SrCaZnBiAs (Cmc2_1) by r²SCAN+D3(BJ)-ATM -> ΔE_mix vs. Cmc21 SrCaZnAs2 and Cmc21 SrCaZnBi2 -0.313 meV per atom